At the DFT-PBEsol level, rhombohedral SSc2Y (R-3m) shows an elastic constant C13 of 31.56 GPa, an elastic constant C33 of 131.5 GPa, an elastic constant C44 of 18.45 GPa, a Poisson's ratio (Hill average) of 0.301, a longitudinal speed of sound in a polycrystal of 5.059 km/s and a transverse speed of sound in a polycrystal of 2.699 km/s. At the DFT-r2SCAN level, hexagonal GeMoRu (P-6m2) shows an elastic constant C13 of 94.08 GPa, an elastic constant C33 of 479.8 GPa, an elastic constant C44 of 73.86 GPa, a Poisson's ratio (Hill average) of 0.329, a longitudinal speed of sound in a polycrystal of 6.082 km/s and a transverse speed of sound in a polycrystal of 3.070 km/s. According to DFT (LDA), Co4Pt5In (P4/mmm) has an elastic constant C13 of 198.0 GPa, an elastic constant C33 of 324.1 GPa, an elastic constant C44 of 94.63 GPa, a largest spin moment on one atom of 1.796 μB, an orbital moment of the most magnetic element of 0.082 μB and a Poisson's ratio (Hill average) of 0.331. According to DFT-PBEsol, trigonal Al3AsBP3 (P3m1) has an elastic constant C13 of 47.59 GPa, an elastic constant C33 of 220.4 GPa, an elastic constant C44 of 36.73 GPa, a Poisson's ratio (Hill average) of 0.280, a Vickers hardness (empirical estimate) of 6.988 GPa and a longitudinal speed of sound in a polycrystal of 7.271 km/s. According to DFT-r2SCAN, tetragonal Ag2CdSe4Si (I-42m) has an elastic constant C13 of 47.77 GPa, an elastic constant C33 of 68.98 GPa, an elastic constant C44 of 17.19 GPa, a Poisson's ratio (Hill average) of 0.379, a longitudinal speed of sound in a polycrystal of 3.699 km/s and a transverse speed of sound in a polycrystal of 1.633 km/s. According to DFT-PBEsol, LaSnO2Br (I4mm) has an elastic constant C13 of 19.88 GPa, an elastic constant C33 of 30.22 GPa, an elastic constant C44 of 29.04 GPa, a Poisson's ratio (Hill average) of 0.190, a longitudinal speed of sound in a polycrystal of 3.593 km/s and a transverse speed of sound in a polycrystal of 2.222 km/s. At the DFT-PBEsol level, tetragonal Fe2NNiPt (P4/mmm) shows an elastic constant C13 of 164.9 GPa, an elastic constant C33 of 424.3 GPa, an elastic constant C44 of 88.98 GPa, a largest spin moment on one atom of 2.555 μB, a magnetocrystalline anisotropy (positive for an easy axis) of 0.270 meV/atom and a magnetocrystalline anisotropy per volume (positive for an easy axis) of 3.971 MJ/m³. According to DFT-r2SCAN, CaCu2Ga (R-3m) (on the lattice of CaCu2Al) has an elastic constant C13 of 14.47 GPa, an elastic constant C33 of 86.10 GPa, an elastic constant C44 of 14.35 GPa, a Poisson's ratio (Hill average) of 0.273, a longitudinal speed of sound in a polycrystal of 4.447 km/s and a transverse speed of sound in a polycrystal of 2.487 km/s. At the DFT-PBEsol level, Ti2FeCo9 (P4/mmm) shows an elastic constant C13 of 80.36 GPa, an elastic constant C33 of 206.9 GPa, an elastic constant C44 of 139.7 GPa, a largest spin moment on one atom of 2.421 μB, a Poisson's ratio (Hill average) of 0.169 and a longitudinal speed of sound in a polycrystal of 5.433 km/s. At the DFT-r2SCAN level, tetragonal Al2In2PbSrTe8 (P422) shows an elastic constant C13 of 13.39 GPa, an elastic constant C33 of 65.60 GPa, an elastic constant C44 of 14.01 GPa, a Poisson's ratio (Hill average) of 0.265, a longitudinal speed of sound in a polycrystal of 2.890 km/s and a transverse speed of sound in a polycrystal of 1.633 km/s. At the DFT-PBEsol level, RbBrCl2 (R-3m) shows an elastic constant C13 of 5.40 GPa, an elastic constant C33 of 33.92 GPa, an elastic constant C44 of 6.02 GPa, a Poisson's ratio (Hill average) of 0.301, a longitudinal speed of sound in a polycrystal of 2.566 km/s and a transverse speed of sound in a polycrystal of 1.370 km/s. At the DFT-r2SCAN level, tetragonal Al3FeIr4 (P4/mmm) shows an elastic constant C13 of 192.1 GPa, an elastic constant C33 of 371.6 GPa, an elastic constant C44 of 145.8 GPa, a largest spin moment on one atom of 3.441 μB, a Poisson's ratio (Hill average) of 0.305 and a longitudinal speed of sound in a polycrystal of 5.366 km/s. According to HSE12s, Au2AlGaO4 (R-3m) has an elastic constant C13 of 110.2 GPa, an elastic constant C33 of 524.5 GPa, an elastic constant C44 of 35.05 GPa, a Poisson's ratio (Hill average) of 0.332, a longitudinal speed of sound in a polycrystal of 5.379 km/s and a transverse speed of sound in a polycrystal of 2.698 km/s. According to DFT-r2SCAN, PbB2Te4 (I422) has an elastic constant C13 of 16.23 GPa, an elastic constant C33 of 113.9 GPa, an elastic constant C44 of 17.28 GPa, a Poisson's ratio (Hill average) of 0.272, a longitudinal speed of sound in a polycrystal of 3.111 km/s and a transverse speed of sound in a polycrystal of 1.742 km/s. At the AM05 level, rhombohedral HgMgS2 (R3m) shows an elastic constant C13 of 37.42 GPa, an elastic constant C33 of 82.54 GPa, an elastic constant C44 of 14.22 GPa, a Poisson's ratio (Hill average) of 0.362, a longitudinal speed of sound in a polycrystal of 3.978 km/s and a transverse speed of sound in a polycrystal of 1.851 km/s. According to DFT-r2SCAN, rhombohedral Ge2NiPtZr2 (R3m) has an elastic constant C13 of 97.63 GPa, an elastic constant C33 of 263.7 GPa, an elastic constant C44 of 72.32 GPa, a Poisson's ratio (Hill average) of 0.291, a longitudinal speed of sound in a polycrystal of 5.318 km/s and a transverse speed of sound in a polycrystal of 2.886 km/s.